crystal  space group  system  functional  remark  result
pristine monoclinic ZrO2(-111)  -  surface Zr atom (bonded to 6 O, and to I of the adsorbate; 1.2 Å below the adsorbate-free surface's top heavy atom; one of 2 alike) beside intact adsorbed SiH2I2, coverage 0.75 per nm²  r2SCAN ΔSCF on r2SCAN+rVV10 geometries  its lab check passed, but had no case like this; partly dissociated, with a bond stretched by over 18%; its calibration, in a metal, may not carry over; at best metastable, as a reacted form is lower; less sure for a transition metal in a compound  Zr 3d5/2 binding energy (referenced to the vacuum level of the adsorbate-free surface, calibrated to one measured line) 186.82 eV
bare iridium (111) substrate  -  band of the bend of CH bonded to two C and Co (the 6th highest in wavenumber of 6 such; 4 modes per cell) at the reacting site after the step CoCp(CO)2 → Co(C5H5)(CO)* + CO*, 1.0 nm² cell  GGA-PBEsol  such values missed their lab check in r2SCAN+rVV10; the product may have lower forms  harmonic freq. (intensity-weighted avg.) 821 1/cm
bare Mo(110)  -  band of the Al-C stretch of CH3 bonded to Al (one mode per cell) at the reacting site after the step AlHMe2 → AlMe2* + H*, 1.1 nm² cell  GGA-PBEsol  the product may have lower forms  bond length averaged over the stretching bonds 1.961 angstrom
B3 (zinc blende) ZnO with 4.17% of the anion sites substituted by Se  -  stress-free, Zn48O46Se2 cell  LDA  not checked against measurements  energy relative to the wurtzite-type (B4) structure 13.9 meV per formula unit
V_O + 2 H near the a-HfO2/a-Al2O3 interface  -  0.1 Å into the amorphous Al2O3 from interface 1  HSE06  one site in one model; shallow levels aren't counted; the passivant doesn't stay bonded at the defect; the defect moves or rebonds away from this site; a nearby site is lower; a lower state of another sort isn't counted; its depth differs with its charge  stable defect charge at EF − EV = 0, with EV that of a-HfO2 4 e; stable charge state with the Fermi level at the conduction band minimum of a-HfO2 0.00 e
monolayer PtS2 on a polar monolayer of CuBiP2S6  -  √3×√3 on 1×1 cells, rotated by 30°, the polar layer strained to fit, the polar layer's dipole away from PtS2, which lies on its side without the Cu  optB86b-vdW  not checked against measurements  PtS2 CBM referenced to the vacuum level on the polar-layer side -4.282 eV
RuSi  Pm-3m, no. 221  vacancy-assisted copper migration, on Si's site, paired with a vacancy of Si  r²SCAN  this method missed its lab check; may not be converged with the cell's size  extrinsic diffusion activation energy (fixed vacancy concentration) 2.57 eV
corundum-type Ga2O3  -  magnesium at an interstitial site, charge +2  GGA-PBEsol  -  on-site force constant of Mg along the softest direction 13.1 eV/Å²; Mg self-force constant in the principal direction of intermediate stiffness 13.1 eV/Å²; on-site force constant of Mg along the stiffest direction 26.5 eV/Å²